Simulation summary

| Compound | Symmetry | Case | Theory | Remark | r_min(Cu–As), charge state q = +1 [Å] | Δr(Cu) from the lattice site, q = +1 [Å] | r_min(Cu–As), charge state q = 0 [Å] | Δr(Cu) from the lattice site, q = 0 [Å] |
|---|---|---|---|---|---|---|---|---|
| cubic InAl3As4 | P-43m, no. 215 | Cu(In) center, an ordered alloy | r²SCAN | this charge state isn't settled | 2.42 | 0.01 | 2.38 | 0.08 |